First-principles data

crystal; symmetry; system; theory; remark; electron effective mass [m₀]; lab value
Ga2AlN3; Immm, orthorhombic; under uniaxial strain of +1% in the [001] direction, other dimensions fixed; DFT-r2SCAN; -; 0.30; -
ZnLa4HgSe8; I-4; +1% biaxial strain in the (001) plane; DFT-PBE; -; 0.39; -
NaP2BiSe6; P21, monoclinic; -; revPBE+D3(BJ); doubtful: the k-points may have missed a band edge, or a crossing of bands; 1.33; -
SnO2; P3221; -; DFT-PBEsol; -; 0.31; SnO2 (P42/mnm): electron mass = 0.3 m_e (density-of-states)
CO2; P6222, hexagonal; at 12 GPa; DFT (LDA); -; 0.76; -
AlScN2; P4/mmm; -; DFT-PBE; -; 0.24; -
Al2AsSb; P-4m2, tetragonal; +1% isotropic strain within the (001) plane; DFT-PBEsol; -; 0.13; -
Ba2HfZrO6; P4/mmm; -1.6% biaxial strain in the (110) plane; DFT-PBEsol; -; 0.47; -
GeSi5N8; I-4; -; GFN1-xTB (tight binding); -; 1.12; -
TiHfC2; P63mc; -; DFT-PBE; -; 0.38; -
Li6CdO4; P42/nmc, tetragonal; at the lattice parameters of Li6ZnO4; DFT-PBE; -; 0.57; -
SnSi5C6; P3m1, trigonal; -; DFT-PBE; -; 0.46; -
SnGeSi2O8; C2, monoclinic; -; DFT (LDA); doubtful: it relaxed to a cell whose proportions differ from the given one's by over 8%; 0.52; -
Pb3Sn2Se2Te3; I4mm, tetragonal; under uniaxial strain of +3% in the [110] direction, other dimensions fixed; DFT-r2SCAN; -; 0.46; -
Ba2ZrSnO6; P4/mmm, tetragonal; -; DFT-PBEsol; -; 0.40; -
MgSnO2; P4mm, tetragonal; at 4 GPa; PBEsol+D3; -; 0.42; -